Computed values

the reaction Ti(NH2)F* + H* → Ti(NH2)* + HF* on N/Ti-terminated TiN(100) by harmonic transition-state theory on r²SCAN+rVV10//rev-vdW-DF2 (remark: the same calculation in rev-vdW-DF2 missed its lab check on barriers; freeing the products takes more than this barrier; a much lower path may exist; a reactant or product has no intact minimum) → log10 of the forward rate constant in s⁻¹ (200 °C, per site at unit coverages) -17.1, log10 of the forward rate constant in s⁻¹ (300 °C, per site at unit coverages) -11.8, log10 of the forward rate constant in s⁻¹ (400 °C, per site at unit coverages) -8.1
amorphous indium zinc oxide (In:Zn = 1:1 in atomic ratio) with interstitial fluorine, at a site where it rests at charge -1 as a fluoride ion, with F bonded to In at 2.14 Å, In at 2.29 Å, Fermi level at the conduction band minimum, against ½F2 by HISS (remark: a learned potential made the glass; not checked against measurements; one site in one model) → formation energy (charge -1) -3.70 eV